Calculated properties

| Formula | Symmetry | System | Method | Result |
|---|---|---|---|---|
| GaGeSe | R-3m | free-standing 2D crystal, 1 layer | r2SCAN+rVV10 | ionisation energy 5.16 eV |
| Sr2AuN | R-3m | - | PET-OMAD-S (machine-learned potential) | bulk modulus B 48 GPa |
| SrGaAlSe4 | P4/nbm | (1 0 1) surface plane, 9.6 Å film | r2SCAN | specific surface energy 0.60 J m⁻² |
| Ca2AgGa6Sn | C222 | substitutional Ba impurity at the Ca site, 1 in 6 | PET-OMat-S (machine-learned potential) | substitution energy E_sub -0.26 eV |
| Ir5Pd | P-3m1 | - | PET-OMAD-S (machine-learned potential) | mean atomic volume 14.1 Å^3/atom |
| Cu2O | Cmcm | (1 1 0) surface plane, 13.1 Å film | r2SCAN+rVV10 | specific surface energy 0.71 J m⁻² |
| Ti2Co | I4/mmm | - | BEEF-vdW | magnetic moment per atom 0.09 Bohr magnetons per atom |
| MgY2 | Cmcm | - | PET-OMAD-S (machine-learned potential) | formation enthalpy -0.06 eV/atom |